When Li3MgSn4 in P4/mmm is calculated with GGA-PBEsol, the formation energy is -0.32 eV atom⁻¹.
When LiHg(BF4)F2 in P1 is calculated with r²SCAN, the mass density is 4.40 g/cm^3 and the E_coh is 4.10 eV atom⁻¹.